Calculations on monoclinic GaAg2Rb3S4 (space group P2_1/c, #14) with r2SCAN+rVV10 yield a ρ of 3.77 g/cm3, a signed distance to the hull of all other phases (positive above) of 30 meV per atom and an atomisation energy per atom of 3.37 eV/atom. With r²SCAN, we obtain for ScMoReC3 (space group P63mc) a ρ of 9.49 g/cm3, a signed distance to the hull of all other phases (positive above) of 29 meV per atom, an atomisation energy per atom of 7.00 eV/atom and a D(EF) of 0.23 per eV per atom. Calculations on orthorhombic Zn2CdAu (space group Cmcm, #63) with PBEsol yield a ρ of 11.29 g/cm3, a signed distance to the hull of all other phases (positive above) of 48 meV per atom and a D(EF) of 0.23 per eV per atom. With r²SCAN, we obtain for tetragonal Ga2Ru2LaB (space group P4/mmm, #123) a ρ of 8.23 g/cm3, an atomisation energy per atom of 5.41 eV/atom and a D(EF) of 0.237 per eV per atom. Calculations on CdSb2 (space group P21/c) with r2SCAN+rVV10 yield a ρ of 5.58 g/cm3, a signed distance to the hull of all other phases (positive above) of 30 meV per atom and an atomisation energy per atom of 2.31 eV/atom. Calculations on monoclinic ZnMgLi5As3 (space group Cm, #8) with r²SCAN yield a ρ of 3.45 g/cm3, a signed distance to the hull of all other phases (positive above) of 21 meV per atom and an atomisation energy per atom of 2.73 eV/atom. With optB86b-vdW, we obtain for trigonal PbCNI (space group P3m1, #156) a ρ of 5.18 g/cm3 and a signed distance to the hull of all other phases (positive above) of 442 meV per atom. With r2SCAN+rVV10, we obtain for tetragonal Ca4LiNaSb2O2 (space group P4/mmm, #123) a ρ of 3.83 g/cm3, a signed distance to the hull of all other phases (positive above) of 34 meV per atom and an atomisation energy per atom of 4.20 eV/atom. With r²SCAN, we obtain for rhombohedral Be2Zr2C3 (space group R-3m, #166) a ρ of 5.35 g/cm3, a signed distance to the hull of all other phases (positive above) of 60 meV per atom, an atomisation energy per atom of 6.61 eV/atom and a D(EF) of 0.09 per eV per atom. With r2SCAN+D4, we obtain for rhombohedral Mo2W2P3Te2 (space group R3m, #160) a ρ of 9.42 g/cm3 and a D(EF) of 0.331 per eV per atom. With r²SCAN, we obtain for tetragonal Cd2CuTlSb2S6 (space group I-42m, #121) a ρ of 5.08 g/cm3, a signed distance to the hull of all other phases (positive above) of 14 meV per atom and an atomisation energy per atom of 3.07 eV/atom. With r²SCAN, we obtain for monoclinic IrNiFe2TaTi3As4 (space group P2, #3) a ρ of 8.90 g/cm3, a signed distance to the hull of all other phases (positive above) of 37 meV per atom and an atomisation energy per atom of 5.23 eV/atom. Calculations on rhombohedral CdCaS2 (space group R-3m, #166) with r2SCAN+rVV10 yield a ρ of 4.21 g/cm3, a signed distance to the hull of all other phases (positive above) of 40 meV per atom and an atomisation energy per atom of 4.02 eV/atom. Calculations on monoclinic GaInCs6Sb4 (space group P2_1/m, #11) with r²SCAN yield a ρ of 4.04 g/cm3, a signed distance to the hull of all other phases (positive above) of 15 meV per atom and an atomisation energy per atom of 2.21 eV/atom. Calculations on tetragonal Sc4GeS3 (space group P4/mmm, #123) with r²SCAN yield a ρ of 3.89 g/cm3, a signed distance to the hull of all other phases (positive above) of 37 meV per atom and a D(EF) of 0.39 per eV per atom. With r²SCAN, we obtain for tetragonal Pt2LaO4 (space group P4_2/mmc, #131) a ρ of 9.73 g/cm3, a signed distance to the hull of all other phases (positive above) of 50 meV per atom, an atomisation energy per atom of 5.54 eV/atom and a D(EF) of 0.35 per eV per atom.